Simulation summary

a mean-field microkinetic model on r2SCAN+rVV10//rev-vdW-DF2 (worse than guessing on published processes) run on Pt thermal ALD process Pt(CH2CHCH2)2/O2/H2 on Pt(111), doses: 10 Pa for 2 s then 100 Pa for 10 s then 100 Pa for 10 s, with 5 s purges (remark: this model missed its lab check; the precursor already loosens a ligand as it lands; the model has no sink for the precursor's carbon, so any that stays limits growth; unlimited, CVD-like growth from an endless supply of gas, with solid C favoured) finished: net Pt growth per cycle (100 °C) = 4.8 atoms/nm², net Pt growth per cycle (200 °C) = 6100 atoms/nm²